First-principles data

GGA-PBEsol run on triclinic Ga7As3PSb3 (P1) (remark: doubtful: it includes the strain energy of another functional's geometry) finished: E_mix (ref. Ga7As4Sb3 and Ga7P4Sb3, both R3) = 0.151 meV/atom